Simulation summary

At the ωB97M-V//ωB97X-D3(BJ) level, the reactant complex of the gas-phase abstraction Ti(CH3)Cl3 + CH3 → Ti(CH3)Cl2 + CH3Cl (doublet) (remark: not checked against measurements) shows an enthalpy at 298 K relative to the separated reactants of -8.5 kJ/mol.

At the PBE0-D3(BJ)//ωB97X-D3(BJ) level, the reactant complex of the gas-phase reaction MoH2Cp2 + C6H5OH → MoH2(OC6H5)Cp + CpH (singlet; second reactant: a molecular model of a phenolic hydroxyl; surface modeled: an oxidised carbon mask, or a resist) (remark: not checked against measurements) shows an enthalpy at 298 K relative to the separated reactants of -38.6 kJ/mol.